Calculated properties

compound & case & theory & remark & result \\
\hline
non-crystalline InGaZnO$_{4}$ & O atom (neighbours Ga at 1.93 Å (which has 4 O), Zn at 1.98 Å (5 O), Zn at 2.14 Å (4 O), In at 2.15 Å (6 O)), defect-free, quenched sample 3, 1 eV broadening, energy scale calibrated to ZnO's measured peak & r²SCAN with half a core hole & such values missed their lab check; a learned potential made the glass & O K-edge absorption onset at a cross section of 0.25 Mb 532.42 eV; center of mass of the O K-edge XAS spectrum between 528 and 548 eV 538.62 eV; 1st peak energy in O K-XANES (of 3 peaks) 534.8 eV; O K-edge XAS peak position (peak 2 of 3) 539.2 eV; hν at O K-edge XAS peak 3 of 3 544.6 eV \\
amorphous multicomponent oxide with In, Ga and Zn cations in a mole ratio of 4:1:1 & O atom (neighbours In at 2.02 Å (which has 4 O), In at 2.06 Å (5 O), In at 2.23 Å (6 O)), defect-free, quenched sample 1, 1 eV broadening, energy scale calibrated to ZnO's measured peak & r²SCAN with a full core hole & such values missed their lab check; a learned potential made the glass & O K-edge absorption onset at a cross section of 0.25 Mb 530.93 eV; center of mass of the O K-edge XAS spectrum between 528 and 548 eV 538.07 eV; 1st peak energy in O K-XANES (of 4 peaks) 533.1 eV; O K-edge XAS peak position (peak 2 of 4) 534.5 eV; hν at O K-edge XAS peak 3 of 4 536.6 eV; oxygen K-edge absorption peak energy (4th of 4 peaks) 543.6 eV \\
amorphous In-Ga-Zn oxide (In:Ga:Zn = 2:1:1) & O atom (neighbours Ga at 1.84 Å (which has 4 O), In at 2.10 Å (5 O), In at 2.17 Å (5 O)), defect-free, quenched sample 1, 1 eV broadening, energy scale calibrated to ZnO's measured peak & r²SCAN with a full core hole & such values missed their lab check; a learned potential made the glass & O K-edge absorption onset at a cross section of 0.25 Mb 531.93 eV; center of mass of the O K-edge XAS spectrum between 528 and 548 eV 538.35 eV; 1st peak energy in O K-XANES (of 2 peaks) 533.7 eV; O K-edge XAS peak position (peak 2 of 2) 539.7 eV \\
amorphous multicomponent oxide with In, Ga and Zn cations in a mole ratio of 1:3:2 & O atom (neighbours Ga at 1.83 Å (which has 4 O), Ga at 1.83 Å (5 O), Zn at 1.89 Å (4 O)), defect-free, quenched sample 4, 1 eV broadening, energy scale calibrated to ZnO's measured peak & r²SCAN with half a core hole & such values missed their lab check; a learned potential made the glass & O K-edge absorption onset at a cross section of 0.25 Mb 533.43 eV; center of mass of the O K-edge XAS spectrum between 528 and 548 eV 539.29 eV; 1st peak energy in O K-XANES (of 2 peaks) 536.1 eV; O K-edge XAS peak position (peak 2 of 2) 539.2 eV \\
amorphous In-Ga mixed oxide with a molar In-to-Ga ratio of 1:1 & O atom (of a hydroxyl; neighbours In at 2.13 Å (which has 6 O), In at 2.16 Å (5 O), Ga at 2.28 Å (6 O); H at 0.985 Å; 0.99 Å from the defect) at interstitial H (charge +1; as a hydroxyl; nearest metals In at 2.6 Å, Ga at 2.8 Å, In at 2.8 Å, Ga at 3.0 Å and Ga at 3.0 Å), 1 eV broadening, energy scale calibrated to ZnO's measured peak & r²SCAN with half a core hole & such values missed their lab check; a learned potential made the glass & O K-edge absorption onset at a cross section of 0.25 Mb 533.37 eV; center of mass of the O K-edge XAS spectrum between 528 and 548 eV 540.36 eV; 1st peak energy in O K-XANES (of 2 peaks) 534.6 eV; O K-edge XAS peak position (peak 2 of 2) 540.8 eV \\
amorphous In-Zn oxide (In:Zn = 1:1) & O atom (neighbours Zn at 1.87 Å (which has 4 O), Zn at 1.91 Å (4 O), In at 2.00 Å (5 O)), defect-free, quenched sample 1, 1 eV broadening, energy scale calibrated to ZnO's measured peak & r²SCAN with a full core hole & such values missed their lab check; a learned potential made the glass & O K-edge absorption onset at a cross section of 0.25 Mb 531.38 eV; center of mass of the O K-edge XAS spectrum between 528 and 548 eV 538.63 eV; 1st peak energy in O K-XANES (of 4 peaks) 533.5 eV; O K-edge XAS peak position (peak 2 of 4) 535.4 eV; hν at O K-edge XAS peak 3 of 4 537.8 eV; oxygen K-edge absorption peak energy (4th of 4 peaks) 540.5 eV \\
amorphous multicomponent oxide with In, Ga and Zn cations in a mole ratio of 3:1:2 & O atom (neighbours Zn at 1.90 Å (which has 4 O), In at 2.05 Å (5 O), In at 2.06 Å (6 O)), defect-free, quenched sample 1, 1 eV broadening, energy scale calibrated to ZnO's measured peak & r²SCAN with half a core hole & such values missed their lab check; a learned potential made the glass & O K-edge absorption onset at a cross section of 0.25 Mb 531.51 eV; center of mass of the O K-edge XAS spectrum between 528 and 548 eV 538.66 eV; 1st peak energy in O K-XANES (of 5 peaks) 533.9 eV; O K-edge XAS peak position (peak 2 of 5) 537.0 eV; hν at O K-edge XAS peak 3 of 5 539.7 eV; oxygen K-edge absorption peak energy (4th of 5 peaks) 541.8 eV \\
non-crystalline Ga$_{2}$O$_{3}$ & O atom (neighbours Ga at 1.77 Å (which has 4 O), Ga at 1.94 Å (3 O), Ga at 1.95 Å (6 O); 3.23 Å from the defect) at an O vacancy (charge 0; the missing O was bonded to 3 Ga; nearest metals Ga at 1.7 Å, Ga at 1.9 Å, Ga at 3.1 Å, Ga at 3.2 Å and Ga at 3.7 Å), 1 eV broadening, energy scale calibrated to ZnO's measured peak & LAK with a full core hole on r²SCAN geometries & such values missed their lab check; a learned potential made the glass; includes a lasting rearrangement of the glass & O K-edge absorption onset at a cross section of 0.25 Mb 532.54 eV; center of mass of the O K-edge XAS spectrum between 528 and 548 eV 539.15 eV; 1st peak energy in O K-XANES (of 3 peaks) 535.3 eV; O K-edge XAS peak position (peak 2 of 3) 537.8 eV; hν at O K-edge XAS peak 3 of 3 545.9 eV \\
amorphous multicomponent oxide with In, Ga and Zn cations in a mole ratio of 2:1:2 & O atom (neighbours Zn at 1.99 Å (which has 4 O), In at 2.05 Å (4 O), In at 2.12 Å (5 O), Zn at 2.12 Å (4 O); 3.0 Å from the defect) at an O vacancy (charge 0; the missing O was bonded to 1 In, 1 Ga and 1 Zn; nearest metals Ga at 1.6 Å, Zn at 1.6 Å, In at 2.0 Å, In at 3.5 Å and Ga at 3.6 Å), 1 eV broadening, energy scale calibrated to ZnO's measured peak & r²SCAN with a full core hole & such values missed their lab check; a learned potential made the glass & O K-edge absorption onset at a cross section of 0.25 Mb 531.15 eV; center of mass of the O K-edge XAS spectrum between 528 and 548 eV 538.89 eV; 1st peak energy in O K-XANES (of 2 peaks) 533.6 eV; O K-edge XAS peak position (peak 2 of 2) 540.2 eV \\
amorphous multicomponent oxide with In, Ga and Zn cations in a mole ratio of 5:1:3 & O atom (of those within 4 Å) whose 1s level changes most at an O vacancy (charge 0) & LAK with a full core hole on r²SCAN geometries & such values missed their lab check; a learned potential made the glass; some sites may ionize in a larger cell; some sites aren't minima in HSE06 & ⟨E$_{onset}$⟩ of the O K edge (mean of 15 sites, σ$_{abs}$ = 0.25 Mb, broadening 1 eV, aligned to exp. ZnO peak) 531.64 eV; O K-edge onset (σ = 0.25 Mb, 1 eV broadening, calibrated to expt. ZnO peak, min. of 15 sites) 530.99 eV; oxygen K-edge X-ray absorption threshold, highest of 15 sites, taken where the cross section reaches 0.25 Mb with 1 eV broadening and calibration against the measured peak of ZnO 532.44 eV; variability (1 SD) of the O K-edge absorption threshold across 15 sites 0.40 eV; spectral center of mass of the oxygen K-edge XAS within 528–548 eV, after 1 eV broadening and alignment to the measured ZnO peak, mean over 15 sites 538.40 eV; spectral centre of mass of the O K-edge absorption (528 to 548 eV, 1 eV smearing, calibrated using the measured peak of ZnO, minimum among 15 sites) 537.96 eV \\
amorphous multicomponent oxide with In, Ga and Zn cations in a mole ratio of 10:1:1 & O atom (neighbours In at 2.01 Å (which has 5 O), Ga at 2.04 Å (5 O), In at 2.12 Å (6 O), In at 2.20 Å (5 O)), defect-free, quenched sample 3, 1 eV broadening, energy scale calibrated to ZnO's measured peak & r²SCAN with a full core hole & such values missed their lab check; a learned potential made the glass & O K-edge absorption onset at a cross section of 0.25 Mb 531.91 eV; center of mass of the O K-edge XAS spectrum between 528 and 548 eV 538.93 eV; 1st peak energy in O K-XANES (of 2 peaks) 533.3 eV; O K-edge XAS peak position (peak 2 of 2) 539.5 eV \\
amorphous multicomponent oxide with In, Ga and Zn cations in a mole ratio of 1:1:4 & O atom (of a hydroxyl; neighbours Ga at 1.94 Å (which has 5 O), Zn at 2.03 Å (4 O); H at 0.968 Å; 0.97 Å from the defect) at interstitial H (charge +1; as a hydroxyl; nearest metals Ga at 2.5 Å, Zn at 2.5 Å, Zn at 2.6 Å, Zn at 2.7 Å and In at 2.8 Å), 1 eV broadening, energy scale calibrated to ZnO's measured peak & r²SCAN with a full core hole & such values missed their lab check; a learned potential made the glass & O K-edge absorption onset at a cross section of 0.25 Mb 533.34 eV; center of mass of the O K-edge XAS spectrum between 528 and 548 eV 539.60 eV; 1st peak energy in O K-XANES (of 4 peaks) 536.6 eV; O K-edge XAS peak position (peak 2 of 4) 538.4 eV; hν at O K-edge XAS peak 3 of 4 542.0 eV; oxygen K-edge absorption peak energy (4th of 4 peaks) 544.1 eV \\
amorphous In-Ga-Zn oxide (In:Ga:Zn = 4:2:3) & mean spectrum of 32 random O atoms, defect-free, 1 eV broadening, energy scale calibrated to ZnO's measured peak & r²SCAN with a full core hole & such values missed their lab check; a learned potential made the glass & O K-edge absorption onset at a cross section of 0.25 Mb 531.76 eV; center of mass of the O K-edge XAS spectrum between 528 and 548 eV 538.53 eV; O K-edge absorption peak energy (single peak) 534.2 eV \\
non-crystalline In$_{2}$O$_{3}$ & O atom (neighbours In at 2.07 Å (which has 5 O), In at 2.14 Å (5 O), In at 2.18 Å (5 O), In at 2.33 Å (6 O)), defect-free, quenched sample 4, 1 eV broadening, energy scale calibrated to ZnO's measured peak & r²SCAN with half a core hole & such values missed their lab check; a learned potential made the glass & O K-edge absorption onset at a cross section of 0.25 Mb 531.53 eV; center of mass of the O K-edge XAS spectrum between 528 and 548 eV 538.39 eV; 1st peak energy in O K-XANES (of 2 peaks) 533.7 eV; O K-edge XAS peak position (peak 2 of 2) 538.0 eV \\
amorphous multicomponent oxide with In, Ga and Zn cations in a mole ratio of 5:1:6 & random O atom, defect-free & r²SCAN with a full core hole & such values missed their lab check; a learned potential made the glass & ⟨E$_{onset}$⟩ of the O K edge (mean of 32 sites, σ$_{abs}$ = 0.25 Mb, broadening 1 eV, aligned to exp. ZnO peak) 531.74 eV; O K-edge onset (σ = 0.25 Mb, 1 eV broadening, calibrated to expt. ZnO peak, min. of 32 sites) 531.04 eV; oxygen K-edge X-ray absorption threshold, highest of 32 sites, taken where the cross section reaches 0.25 Mb with 1 eV broadening and calibration against the measured peak of ZnO 532.59 eV; variability (1 SD) of the O K-edge absorption threshold across 32 sites 0.38 eV; mean E$_{onset}$ at the O K edge (5 sites bonded to 2 In + 2 Zn, threshold 0.25 Mb, broadening 1 eV, calibrated to expt. ZnO peak) 531.44 eV; mean E$_{onset}$ at the O K edge (5 sites bonded to 3 In + 1 Zn, threshold 0.25 Mb, broadening 1 eV, calibrated to expt. ZnO peak) 531.61 eV \\
amorphous multicomponent oxide with In, Ga and Zn cations in a mole ratio of 3:1:1 & O atom (neighbours In at 2.14 Å (which has 6 O), In at 2.18 Å (5 O), In at 2.18 Å (6 O), In at 2.21 Å (5 O)), defect-free, quenched sample 1, 1 eV broadening, energy scale calibrated to ZnO's measured peak & LAK with a full core hole on r²SCAN geometries & such values missed their lab check; a learned potential made the glass & O K-edge absorption onset at a cross section of 0.25 Mb 531.62 eV; center of mass of the O K-edge XAS spectrum between 528 and 548 eV 538.44 eV; 1st peak energy in O K-XANES (of 3 peaks) 533.2 eV; O K-edge XAS peak position (peak 2 of 3) 538.9 eV; hν at O K-edge XAS peak 3 of 3 545.8 eV \\